Simulation summary

formula & case & method & remark & result \\
\hline
bare W(110) & reaction HfCp(NMe2)3 → C11H22HfN3* + H* (by C-H scission; HfCp(NMe2)3 = (cyclopentadienyl)tris(dimethylamido)hafnium) at a full inhibitor layer of ethanethiol (bound by EtSH → C2H5S* + ½ H2; 6.1 per nm²), 1.48 nm² cell, gas at 10 Pa & transition-state theory on rev-vdW-DF2//r²SCAN+rVV10 & not checked against measurements; an unconfirmed saddle; with estimated vibrations & base-10 logarithm of the unimolecular rate constant from the adsorbed state in s⁻¹ at 250 °C -19.1 \\
bare Cu(100) & reaction Ru(EtCp)2 → Ru(EtCp)* + EtCp* (Ru(EtCp)2 = bis(ethylcyclopentadienyl)ruthenium), 1.01 nm² cell, gas at 10 Pa & transition-state theory on rev-vdW-DF2//r²SCAN+rVV10 & this method missed its lab check on sticking probabilities; crowded by its periodic images; with estimated vibrations & base-10 logarithm of the unimolecular rate constant from the adsorbed state in s⁻¹ at 250 °C -4.7 \\
(110) face of silicon in which every outermost atom carries one hydrogen atom & reaction MoCl5 → MoCl4* + Cl* (opening one of the surface's Si-Si bonds), 1.25 nm² cell, gas at 10 Pa & transition-state theory on rev-vdW-DF2//r²SCAN+rVV10 & this method missed its lab check on sticking probabilities; a higher saddle may lie on the way; a spin crossing wasn't calculated; other bonds change too; with estimated vibrations & base-10 logarithm of the unimolecular rate constant from the adsorbed state in s⁻¹ at 250 °C -0.8 \\
clean molybdenum (110) surface & reaction [C5H4N]* + MoF6 → F* + [C5H4N]MoF5* at a full inhibitor layer of pyridine (bound by pyridine → C5H4N* + ½ H2; 4.6 per nm²), 1.54 nm² cell, gas at 10 Pa & transition-state theory on rev-vdW-DF2//r²SCAN+rVV10 & not checked against measurements; each molecule is taken to wait as the bound ion; from a constrained structure, not a true saddle; the adsorbed precursor is ionized, so this holds only at about one per cell; with estimated vibrations & base-10 logarithm of the unimolecular rate constant from the adsorbed state in s⁻¹ at 400 °C -1.2 \\